- Ag2Al (P21/m): r2SCAN meta-GGA mean Bader charge (Ag) -0.45 e, mean Bader charge (Al) 0.91 e
- Br2I2K2Pd (Pmm2): r2SCAN+rVV10 mean Bader charge (K) 0.84 e, mean Bader charge (Pd) 0.29 e, mean Bader charge (I) -0.40 e, mean Bader charge (Br) -0.58 e
- La2AuGa7 (P4mm): r2SCAN meta-GGA mean Bader charge (La) 1.52 e, mean Bader charge (Au) -1.33 e, mean Bader charge (Ga) -0.25 e
- ordered Hf0.0625Zr0.875Ti0.0625 (Amm2): r2SCAN meta-GGA mean Bader charge (Hf) -0.10 e, mean Bader charge (Zr) 0.03 e, mean Bader charge (Ti) -0.39 e
- Sc5AuAl4 (P4/mmm): r2SCAN meta-GGA mean Bader charge (Sc) 1.37 e, mean Bader charge (Au) -1.81 e, mean Bader charge (Al) -1.26 e
- Co10LaY (Pmmm): r2SCAN meta-GGA mean Bader charge (La) 1.41 e, mean Bader charge (Y) 1.68 e, mean Bader charge (Co) -0.31 e
- AgI2Se6 (P-1): r2SCAN+rVV10 mean Bader charge (Ag) 0.41 e, mean Bader charge (Se) 0.04 e, mean Bader charge (I) -0.34 e
- AlMnNiPt (I-4m2): r2SCAN meta-GGA mean Bader charge (Mn) 0.78 e, mean Bader charge (Ni) -0.46 e, mean Bader charge (Pt) -2.24 e, mean Bader charge (Al) 1.93 e
- Hf2Rh3Sc (P4/mmm): r2SCAN meta-GGA mean Bader charge (Sc) 1.58 e, mean Bader charge (Hf) 1.63 e, mean Bader charge (Rh) -1.61 e
- AcO6RuSn (P-31c): r2SCAN meta-GGA mean Bader charge (Ac) 2.42 e, mean Bader charge (Sn) 2.55 e, mean Bader charge (Ru) 2.15 e, mean Bader charge (O) -1.19 e
- GaIr4Ti5 (P4/mmm): r2SCAN meta-GGA mean Bader charge (Ti) 1.43 e, mean Bader charge (Ir) -1.60 e, mean Bader charge (Ga) -0.76 e
- C16H48Si8 (P-1): r2SCAN+rVV10 mean Bader charge (Si) 1.44 e, mean Bader charge (C) -0.77 e, mean Bader charge (H) 0.02 e
- Ti5B2Sb (I4/mcm): r2SCAN meta-GGA mean Bader charge (Ti) 1.15 e, mean Bader charge (B) -1.86 e, mean Bader charge (Sb) -2.04 e
- Ga3Mg9Sr (C2/m): r2SCAN meta-GGA mean Bader charge (Sr) 1.23 e, mean Bader charge (Mg) 0.99 e, mean Bader charge (Ga) -3.10 e
- C6H4IN3 (Cmce): r2SCAN+rVV10 mean Bader charge (C) 0.40 e, mean Bader charge (H) 0.29 e, mean Bader charge (N) -1.31 e, mean Bader charge (I) 0.39 e
- B4HoOs (Pbam): r2SCAN meta-GGA mean Bader charge (Ho) 1.73 e, mean Bader charge (Os) -0.07 e, mean Bader charge (B) -0.41 e
- BaO8P2Zn2 (R-3): r2SCAN meta-GGA mean Bader charge (Ba) 1.71 e, mean Bader charge (Zn) 1.43 e, mean Bader charge (P) 3.85 e, mean Bader charge (O) -1.53 e
- C4H6N3NaO6 (P21/c): r2SCAN+rVV10 mean Bader charge (Na) 0.90 e, mean Bader charge (C) 1.13 e, mean Bader charge (O) -1.26 e, mean Bader charge (N) -0.53 e, mean Bader charge (H) 0.62 e
- Ba2CuGePd6 (C2/m): r2SCAN meta-GGA mean Bader charge (Ba) 1.31 e, mean Bader charge (Pd) -0.47 e, mean Bader charge (Cu) -0.05 e, mean Bader charge (Ge) 0.28 e
- Al5Ca (P6/mmm): r2SCAN meta-GGA mean Bader charge (Ca) 1.35 e, mean Bader charge (Al) -0.27 e
- Cu2In2La (C2/m): r2SCAN meta-GGA mean Bader charge (La) 1.48 e, mean Bader charge (Cu) -0.56 e, mean Bader charge (In) -0.18 e
- AcKO8S2 (P-1): r2SCAN meta-GGA mean Bader charge (K) 0.90 e, mean Bader charge (Ac) 2.48 e, mean Bader charge (S) 4.08 e, mean Bader charge (O) -1.44 e
- Na2BeSi2O6 (Fdd2): r2SCAN meta-GGA mean Bader charge (Na) 0.89 e, mean Bader charge (Be) 1.77 e, mean Bader charge (Si) 3.33 e, mean Bader charge (O) -1.70 e
- As2CuRhSr (I-4m2): r2SCAN meta-GGA mean Bader charge (Sr) 1.43 e, mean Bader charge (Rh) -0.40 e, mean Bader charge (Cu) 0.18 e, mean Bader charge (As) -0.60 e